Simulation summary

double perovskite NbScBa₂O₆ [Fm3̄m], element: O, temperature: 1200, vacancies: 2 by PET-MAD, by classical dynamics => O diffusion activation energy Ea (2% of O sites vacant, MD with a universal MLIP) 0.80 eV
NbScCa₂O₆ [R3], element: O, temperature: 1200, vacancies: 2 by PET-MAD, by classical dynamics => O diffusion activation energy Ea (2% of O sites vacant, MD with a universal MLIP) 0.50 eV